Computed values

Crystal	Symmetry	Functional	Result
AgBi$_4$F$_{13}$	I$\bar{4}$	r2SCAN shifted to the HSE06 gap	ordinary index n$_o$ at 589 nm (E ⊥ c) 1.80; c-axis refractive index at 589 nm 1.81
N$_2$PuSr	R$\bar{3}$m	r2SCAN shifted to the HSE06 gap	ordinary index n$_o$ at 589 nm (E ⊥ c) 4.33; c-axis refractive index at 589 nm 2.53
GeIr$_2$Na$_2$S$_6$	C2/m	r2SCAN shifted to the HSE06 gap	refractive index n for 589 nm light polarised normal to (001) 2.56; refractive index along the b axis at 589 nm 3.30; n (E ∥ a, λ = 589 nm) 3.34
ordered NaHg$_{0.5}$Zn$_{0.5}$Br$_3$	R32	r2SCAN+rVV10 shifted to the HSE06 gap	ordinary index n$_o$ at 589 nm (E ⊥ c) 1.98; c-axis refractive index at 589 nm 1.73
Ag$_2$HgS$_4$Sn	I$\bar{4}$2m	r2SCAN+rVV10 shifted to the HSE06 gap	ordinary index n$_o$ at 589 nm (E ⊥ c) 2.73; c-axis refractive index at 589 nm 2.92
AgC$_2$N$_2$Na	C2/c	r2SCAN shifted to the HSE06 gap	real part of the refractive index at 589 nm with the electric field 6° off the a axis 1.76; refractive index along the b axis at 589 nm 1.77; refractive index at 589 nm for light polarized nearly perpendicular to the ab plane 1.95
Cs$_2$K$_2$O$_5$Te	P4$_2$/mnm	r2SCAN shifted to the HSE06 gap	ordinary index n$_o$ at 589 nm (E ⊥ c) 1.74; c-axis refractive index at 589 nm 1.76
K$_2$NaO$_{12}$Pu$_3$	R$\bar{3}$m	r2SCAN shifted to the HSE06 gap	ordinary index n$_o$ at 589 nm (E ⊥ c) 2.48; c-axis refractive index at 589 nm 2.12
CdP4	P21/c	r2SCAN shifted to the HSE06 gap	real part of the refractive index at 589 nm with the electric field 39° off the a axis 3.63; refractive index along the b axis at 589 nm 3.84; RI at 589 nm (29° from the c axis) 3.91
Cs$_2$I$_5$OPa	I4mm	r2SCAN shifted to the HSE06 gap + spin-orbit coupling	ordinary index n$_o$ at 589 nm (E ⊥ c) 1.98; c-axis refractive index at 589 nm 1.96
B$_2$Cu$_3$H$_3$O$_{15}$P$_3$	Cc	r2SCAN shifted to the HSE06 gap	c-axis refractive index at 589 nm 1.64; refractive index along the b axis at 589 nm 1.70; refractive index along a* (λ = 589 nm) 1.77
I$_5$InK$_4$	I4/mmm	r2SCAN+rVV10 shifted to the HSE06 gap	ordinary index n$_o$ at 589 nm (E ⊥ c) 2.09; c-axis refractive index at 589 nm 1.96
Na2H2Se	C2/c	r2SCAN shifted to the HSE06 gap	RI at 589 nm (35° from the c axis) 1.94; refractive index along the b axis at 589 nm 2.02; real part of the refractive index at 589 nm with the electric field 55° off the a axis 2.03
Cl$_6$GaK$_2$Np	R3	r2SCAN+rVV10 shifted to the HSE06 gap	ordinary index n$_o$ at 589 nm (E ⊥ c) 1.72; c-axis refractive index at 589 nm 1.73
Ba5Zn2(BO3)4F2	C2/c	r2SCAN shifted to the HSE06 gap	refractive index along the b axis at 589 nm 1.72; RI at 589 nm (15° from the c axis) 1.73; real part of the refractive index at 589 nm with the electric field 31° off the a axis 1.74
Ba$_2$S$_3$Zn	Pnma	r2SCAN+rVV10 shifted to the HSE06 gap	n (E ∥ a, λ = 589 nm) 2.32; refractive index along the b axis at 589 nm 2.36; c-axis refractive index at 589 nm 2.33
K$_8$PoSb$_2$	Immm	r2SCAN+rVV10 shifted to the HSE06 gap	n (E ∥ a, λ = 589 nm) 2.84; refractive index along the b axis at 589 nm 2.76; c-axis refractive index at 589 nm 3.04
Ge$_2$Nb$_2$O$_7$	P2$_1$	r2SCAN shifted to the HSE06 gap	real part of the refractive index at 589 nm with the electric field 17° off the a axis 2.36; refractive index along the b axis at 589 nm 2.40; RI at 589 nm (11° from the c axis) 2.49
B$_3$LaMgO$_7$	Cmme	r2SCAN shifted to the HSE06 gap	n (E ∥ a, λ = 589 nm) 1.83; refractive index along the b axis at 589 nm 1.79; c-axis refractive index at 589 nm 1.80
Ba$_2$CaH$_6$O$_{16}$P$_4$	P2$_1$/c	r2SCAN shifted to the HSE06 gap	refractive index along the b axis at 589 nm 1.60; real part of the refractive index at 589 nm with the electric field 35° off the a axis 1.61; RI at 589 nm (24° from the c axis) 1.64
C$_6$H$_8$Ag$_5$N$_3$O$_{11}$S$_2$	C2/m	r2SCAN+rVV10 shifted to the HSE06 gap	RI at 589 nm (42° from the c axis) 1.88; real part of the refractive index at 589 nm with the electric field 41° off the a axis 2.01; refractive index along the b axis at 589 nm 2.01
Ba$_3$O$_{15}$Ta$_4$Ti	P4/mbm	r2SCAN shifted to the HSE06 gap	ordinary index n$_o$ at 589 nm (E ⊥ c) 2.19; c-axis refractive index at 589 nm 2.27
C6H8ClN3O2	P21/c	r2SCAN+rVV10 shifted to the HSE06 gap	c-axis refractive index at 589 nm 1.59; refractive index along the b axis at 589 nm 1.87; refractive index along a* (λ = 589 nm) 2.10
Na$_3$Nd$_2$S$_6$Tb	C2/m	r2SCAN shifted to the HSE06 gap	refractive index n for 589 nm light polarised normal to (001) 2.25; n (E ∥ a, λ = 589 nm) 2.40; refractive index along the b axis at 589 nm 2.40
Mo$_2$O$_8$PmRb	P$\bar{3}$m1	r2SCAN shifted to the HSE06 gap	ordinary index n$_o$ at 589 nm (E ⊥ c) 1.79; c-axis refractive index at 589 nm 1.84
KZrSe2F	P21/m	r2SCAN+rVV10 shifted to the HSE06 gap	refractive index at 589 nm nearly normal to the bc plane 2.19; RI at 589 nm (3° from the c axis) 2.65; refractive index along the b axis at 589 nm 3.65
AgF$_4$H	Cmcm	r2SCAN+rVV10 shifted to the HSE06 gap	n (E ∥ a, λ = 589 nm) 2.06; refractive index along the b axis at 589 nm 1.92; c-axis refractive index at 589 nm 1.48
ordered Cs$_{0.5}$Rb$_{0.5}$RuS$_2$	Cm	r2SCAN+rVV10 shifted to the HSE06 gap	n (E ∥ a, λ = 589 nm) 2.30; refractive index n for 589 nm light polarised normal to (001) 2.39; refractive index along the b axis at 589 nm 3.93
Cl$_2$Hg$_2$O$_2$Sr	P2$_1$/c	r2SCAN shifted to the HSE06 gap	refractive index along the b axis at 589 nm 2.03; real part of the refractive index at 589 nm with the electric field 49° off the a axis 2.05; RI at 589 nm (17° from the c axis) 2.08
Zn2GeSiAs4	I-42m	r2SCAN shifted to the HSE06 gap	ordinary index n$_o$ at 589 nm (E ⊥ c) 3.31; c-axis refractive index at 589 nm 3.89
CdO$_9$Sr$_3$Ta$_2$	C2	r2SCAN shifted to the HSE06 gap	RI at 589 nm (13° from the c axis) 2.02; real part of the refractive index at 589 nm with the electric field 12° off the a axis 2.04; refractive index along the b axis at 589 nm 2.04
CsH$_6$IrPb	P3m1	r2SCAN shifted to the HSE06 gap	ordinary index n$_o$ at 589 nm (E ⊥ c) 2.39; c-axis refractive index at 589 nm 2.05